First-principles data

Calculations on oxygen-vacancy–nitrogen complex near the interface of an amorphous SiO₂ film on amorphous InGaZnO₄ (z = 3.3 Å into amorphous InGaZnO₄, with z = 0 at interface 1) with DFT-r2SCAN (remark: one site in one model; includes a wider rearrangement of the stack; a lower structure may be missing; the passivant doesn't stay bonded at the defect; an unsure charge correction; its depth differs with its charge; not checked against measurements) yield an E_bind of N (isolated-atom reference, positive = stable against loss of the atom), E_F at the amorphous InGaZnO₄ VBM of 4.62 eV and a nitrogen binding energy (positive when bound, relative to the free atom) for a midgap Fermi level in amorphous InGaZnO₄ of 3.11 eV.